Mg₂Sc₆O [Fm3̄m, cubic], -3.6% biaxial strain parallel to (001) by BEEF-vdW → average volume per atom 20 A^3/atom
Sr4Sn3Si [Pmm2] by MACE-MPA-0 (machine-learned potential) → average volume per atom 33 A^3/atom